| crystal | space group | system | theory | remark | result |
|---|---|---|---|---|---|
| wurtzite BeO | P63mc, No. 186 | -1% biaxial strain in the (10-10) plane | LDA | - | strain energy 2.211 meV per atom; average in-plane stress (tensile positive) -5.392 GPa |
| Ca6ZrSe8 | Fm-3m | -2.25% biaxial strain in the (001) plane, other dimensions held | PBEsol | - | strain energy 10.72 meV per atom; average in-plane stress (tensile positive) -3.088 GPa |
| ordered In0.5Al0.5Sb | P3m1, No. 156 | +4.5% biaxial strain in the (11-20) plane | PET-MAD-S 1.6 (machine-learned potential) | - | strain energy 34.84 meV per atom; average in-plane stress (tensile positive) 3.740 GPa |
| Ba2 Br2 C1 N2 | C2/m, No. 12 | -1% biaxial strain in the (001) plane | PBEsol | - | strain energy 0.713 meV per atom; average in-plane stress (tensile positive) -0.447 GPa |
| Cu2InGaSe2Te2 | C2 | -1.5% biaxial strain in the (001) plane | r²SCAN+rVV10 | - | strain energy 3.957 meV per atom; average in-plane stress (tensile positive) -1.665 GPa |
| Sb1 Sc1 Sn1 Te4 | R3m, No. 160 | +2% uniaxial strain along [0001] | SCAN+rVV10 | - | strain energy 1.637 meV per atom; uniaxial stress σ (positive in tension) 0.658 GPa |
| In6 O12 W1 | R-3, No. 148 | -1.5% biaxial strain in the (0001) plane | r2SCAN | - | strain energy 4.903 meV per atom; average in-plane stress (tensile positive) -4.353 GPa |
| Fr1 I2 K1 | R-3m, No. 166 | +1.5% biaxial strain in the (0001) plane | r2SCAN | - | strain energy 0.837 meV per atom; average in-plane stress (tensile positive) 0.169 GPa |
| C2 Cs1 Cu1 | P42/mmc, No. 131 | -0.75% uniaxial strain along [110] | PET-OMAD-S (machine-learned potential) | - | strain energy 0.048 meV per atom; uniaxial stress σ (positive in tension) -0.055 GPa |
| Cd1 Na2 S1 Te1 | P3m1, No. 156 | +3.38% shear strain between [1-100] and [0001] | SOGGA | - | strain energy 1.473 meV per atom; shear stress τ 0.551 GPa |
| Hf1 K2 O6 Te1 | Fm-3m, No. 225 | +2.4% uniaxial strain along [001], other dimensions held | SevenNet-l3i5 (machine-learned potential) | - | strain energy 7.170 meV per atom; uniaxial stress σ (positive in tension) 6.881 GPa |
| Ba1 Mg1 O8 S2 | R-3, No. 148 | +2.4% biaxial strain in the (10-10) plane, other dimensions held | r2SCAN | - | strain energy 5.682 meV per atom; average in-plane stress (tensile positive) 2.793 GPa |
| Ca1 In2 O4 | Cmcm, No. 63 | +1.5% biaxial strain in the (100) plane | SevenNet-l3i5+D3(BJ) (machine-learned potential) | - | strain energy 5.049 meV per atom; average in-plane stress (tensile positive) 4.135 GPa |
| Br6 Cd1 Li2 Sn1 | R3, No. 146 | +1.5% biaxial strain in the (10-10) plane, other dimensions held | PBEsol | - | strain energy 2.072 meV per atom; average in-plane stress (tensile positive) 0.802 GPa |
| Cd1 Pb3 Se4 | C2/m, No. 12 | -1.5% biaxial strain in the (010) plane | GFN1-xTB (tight binding) | - | strain energy 4.135 meV per atom; average in-plane stress (tensile positive) -1.774 GPa |
| In1 O1 | I4/mmm, No. 139 | -1% biaxial strain in the (001) plane | r2SCAN | - | strain energy 2.464 meV per atom; average in-plane stress (tensile positive) -1.942 GPa |
| MgZnSe2 | R3m | -2.4% biaxial strain in the (0001) plane | r2SCAN | - | strain energy 9.972 meV per atom; average in-plane stress (tensile positive) -2.743 GPa |
| Al2 As1 Ga1 P2 | P3m1, No. 156 | +2% uniaxial strain along [11-20] | PBEsol+D3(BJ) | - | strain energy 2.988 meV per atom; uniaxial stress σ (positive in tension) 2.311 GPa |
| 15R-ZnS | - | +4.5% biaxial strain in the (0001) plane | PBEsol | - | strain energy 35.33 meV per atom; average in-plane stress (tensile positive) 6.133 GPa |
| Cd1 O1 | R3m, No. 160 | +2% uniaxial strain along [0001] | LDA | - | strain energy 1.087 meV per atom; uniaxial stress σ (positive in tension) 1.153 GPa |
| Rh4Sn3Pb5 | P-43m | +1.2% uniaxial strain along [110] | AM05 | - | strain energy 0.294 meV per atom; uniaxial stress σ (positive in tension) 0.476 GPa |
| As1 Ga1 In1 P1 | P-4m2, No. 115 | -0.75% uniaxial strain along [001] | r²SCAN-L | - | strain energy 0.786 meV per atom; uniaxial stress σ (positive in tension) -0.581 GPa |
| ilmenite NiTiO3 | R-3, No. 148 | -0.5% uniaxial strain along [0001] | rigid-ion Morse (force field) | not the ground state | strain energy 0.207 meV per atom; uniaxial stress σ (positive in tension) -1.282 GPa |
| Al1 O3 Y1 | Pnma, No. 62 | +2.4% uniaxial strain along [100], other dimensions held | rMS-RPBEl | - | strain energy 5.098 meV per atom; uniaxial stress σ (positive in tension) 6.675 GPa |
| trigonal Se | - | -3% biaxial strain in the (10-10) plane | rev-vdW-DF2 | - | strain energy 8.587 meV per atom; average in-plane stress (tensile positive) -1.724 GPa |
| C | Fd-3m, No. 227 | +2.25% shear strain between [001] and [110] | AIREBO (force field) | - | strain energy 6.694 meV per atom; shear stress τ 16.91 GPa |
| Nb1 O6 Sn1 Ta1 | Cm, No. 8 | -0.5% biaxial strain in the (001) plane | Hartree-Fock | doubtful: the cell isn't fully relaxed | strain energy 0.571 meV per atom; average in-plane stress (tensile positive) -0.831 GPa |
| orthorhombic InVO4 | - | +1.5% biaxial strain in the (100) plane, other dimensions held | LDA | - | strain energy 2.953 meV per atom; average in-plane stress (tensile positive) 2.353 GPa |
| SrZn2O3 | Immm | -3% biaxial strain in the (001) plane | vdW-DF2 | - | strain energy 15.68 meV per atom; average in-plane stress (tensile positive) -6.015 GPa |
| Cd1 Pb3 Te4 | Pmmm, No. 47 | -2% biaxial strain in the (001) plane | HISS+SOC | doubtful | strain energy 7.453 meV per atom |
| wurtzite GaN | - | +1% biaxial strain in the (10-10) plane | Tersoff (force field) | - | strain energy 2.595 meV per atom; average in-plane stress (tensile positive) 3.646 GPa |
| HfTe | I41md | +6.75% shear strain between [110] and [001] | rev-vdW-DF2 | - | strain energy 16.19 meV per atom; shear stress τ 3.391 GPa |